First-principles data

Formula	Symmetry	Theory	Remark	Formation energy per atom [eV atom⁻¹]
YSiTe3	P-31m, trigonal	MACE-MPA-0+D3(BJ) (machine-learned potential)	-	-0.74
Cs4RuO4	C2/m	PBEsol	-	-1.27
Mo4Co4SiGe3	P-43m, cubic	LDA	doubtful: it includes the strain energy of another functional's geometry	-0.08
lanthanum manganese iron oxide (La2MnFeO6)	R-3, rhombohedral	r2SCAN	-	-2.92
potassium tantalum niobium oxide (K2TaNbO6)	Fm-3m, cubic	BEEF-vdW	-	-2.64
BeTiIrGa	F-43m	r2SCAN	-	-0.57
barium strontium iron oxide (Ba2SrFeO6)	Fm-3m, cubic	revTPSS	doubtful: it includes the strain energy of another functional's geometry	-2.10
Hf2Ru	I4/mmm	RPA@r2SCAN	-	-0.46